Simulation summary

## a-In-Zn-O (cation ratio In:Zn = 1:1), O atom (bonded to 4 In; 3.55 Å from the defect) at interstitial H (charge -1; as a hydroxyl; nearest metals Zn at 2.3 Å, In at 2.5 Å, In at 2.6 Å, In at 2.8 Å and In at 2.8 Å)
r2SCAN results
remark: such values missed their lab check; a learned potential made the glass; metals trap two of the electrons, and in HSE06 such forms are almost never as stable as charge +1; includes a lasting rearrangement of the glass
¹⁷O QCC (C_Q): -3.72 MHz
electric field gradient asymmetry parameter: 0.73